First-principles data

r2SCAN run on NiSn8Y4 (Pmm2) finished: electrons per atom (filled shells, Sn 5p) = 2.7, band centre from the Fermi level (filled shells, Sn 5p) = -2.76 eV